r2SCAN+rVV10 and r2SCAN run on monoclinic AlGaTe3 [Cc] finished: square of the largest thickness-shear coupling factor k = 0.6 %, maximum e31,f of a clamped film = 0.13 C/m2, (e31,f²/ε)_max = 0.17 GPa
r2SCAN+U run on gamma-CoV2O6 [P-1], at 600 K finished: 3rd-order/2nd-order force ratio in percent for thermal displacements with classical statistics = 21, percentage contribution of four-phonon processes to the scattering of heat-carrying phonons = 12, coherence contribution to lattice thermal conductivity in percent = 30
r2SCAN run on B2CS [I-42d] finished: Kurtz–Perry effective second-harmonic generation coefficient dKP = 5.48 pm/V, largest second-harmonic generation d coefficient for all-parallel polarisations = 7.48 pm/V, Miller's delta = 0.021 pm/V
r2SCAN run on orthorhombic Ag3LiO2 [Ibam] finished: Fröhlich coupling constant α for electrons = 0.759, electron polaron stabilization energy = 38 meV, polaronic electron mass = 1.3 m0, hole Fröhlich coupling constant = 0.594, binding energy E_pol of a hole polaron = 30 meV, m* (hole polaron) = 0.70 m0